amorphous Al2O3 sandwiched between two Ru(0001) electrodes, Ru atom (bonded to 12 Ru at 2.61 to 2.73 Å; 4.2 Å into the electrode from the electrode's outer plane) in a stack / PBEsol ΔSCF on r²SCAN geometries (remark: atoms' shifts narrowly missed their lab check; one small model of the interface; the stack has a lower, rebuilt form) / Ru 3d binding energy relative to gas-phase RuO4 (solid referenced to the Fermi level, gas to the vacuum level) -14.57 eV / Ru 3d chemical shift from the mean binding energy in the electrode interior 0.00 eV / Ru 3d BE shift due to initial-state effects, relative to the average BE inside the electrode 0.00 eV / final-state (screening) contribution to the Ru 3d binding-energy shift, referenced to the electrode-interior average 0.00 eV